compound & symmetry & method & density of states within about 0.2 eV of the Fermi energy [states/eV per atom] & mean Fermi speed [10⁵ m/s] \\
\hline
Zr2ZnIn & Pmmm & WC & 0.758 & 3.488 \\